Simulation summary

- WFe₄Zn (F4̄3m, #216), neutral iron antisite on the zinc site, relative to the pure elements, supercell of 24 atoms: PET-OMat-S (machine-learned potential) defect formation energy 0.13 eV